DFT results

monoclinic Ti₂Nb₃N₅ [#12] / r2SCAN-L / density of states within about 0.2 eV of the Fermi energy 0.444 states/eV per atom
LaPtNi2 [C2/m], neutral Ni vacancy, 36-atom cell / r2SCAN / average outward displacement of the defect's nearest neighbors 0.039 Å / maximum host-atom displacement Δr_max 0.260 Å
monoclinic CaTl₂Br₄ [#12] / PBEsol / hole effective mass m_h* harmonically averaged over directions 1.025 m_e / G_VRH 7.72 GPa / VRH-averaged elastic modulus E 19.31 GPa / ν (Hill average) 0.251 / longitudinal wave velocity of the polycrystalline aggregate 2.057 km s⁻¹
tetragonal ZrTaSi(001) slab [#139], film 14.6 angstroms in thickness / r2SCAN / E_vac − E_F 3.1 eV
LaLuO3 [C2/m] / HSE06 / G_VRH 45.70 GPa / VRH-averaged elastic modulus E 122.7 GPa / ν (Hill average) 0.342 / longitudinal wave velocity of the polycrystalline aggregate 4.825 km s⁻¹ / isotropic aggregate V_S 2.366 km s⁻¹ / Debye temperature from elastic constants 322.8 K
orthorhombic Mn₃Pt₂Ni₅ [#47] / PBEsol / longitudinal wave velocity of the polycrystalline aggregate 4.891 km s⁻¹ / isotropic aggregate V_S 2.522 km s⁻¹ / Debye temperature from elastic constants 366.5 K
hexagonal zirconium(II) oxide / HSE06 / calculated band gap E_g 0.0 eV
rhombohedral ordered Cd₀.₄Zn₀.₆S₀.₆Se₀.₄(112̄0) slab [#160], film 4.0 angstroms in thickness / HSE06 / electron affinity χ 3.3 eV
orthorhombic KPbBr₃ (potassium lead tribromide) [#63] / r2SCAN+D3(BJ) / formation energy from the elements -1.6 eV atom⁻¹
cubic BaZrO3 [Pm-3m] / r2SCAN / lattice parameter a 4.206 Å [expt.: a = 4.19 Å]
tetragonal GaMoO₄F [#129] / HSE06 / formation energy from the elements -2.1 eV atom⁻¹
orthorhombic MnIr₅(010) slab [#65], film 22.7 angstroms in thickness / LDA / density of states within about 0.2 eV of the Fermi energy 0.967 states/eV per atom / spin polarization around the Fermi energy 18.56 % / largest local spin magnetic moment μ_spin 1.984 μ_B
orthorhombic Ca₆AgGa₅ [#65], neutral point defect Caᵢ, 36-atom supercell, referenced to the pure elements / HSE06 (remark: doubtful: it includes the strain energy of another functional's geometry) / formation energy 2.4 eV
ScZr3Ru4 [R-3m], (10-10) surface, 6.6 Å film / PBEsol / surface energy σ 2.6 J m⁻²
rhombohedral Eu₂Ir₃Pt [#166] / PBEsol / density of states within about 0.4 eV of the Fermi energy 2.497 states/eV per atom / spin polarization around the Fermi energy 77.77 % / largest local spin magnetic moment μ_spin 6.420 μ_B / ΔH_mix relative to EuPt₂ (Fd3̄m) and EuIr₂ (Fd3̄m) 4.984 meV/atom
trigonal ordered K₁.₅Na₁.₅Bi(112̄0) slab [#156], film 14.1 angstroms in thickness / HSEsol / valence band maximum below the vacuum level 2.9 eV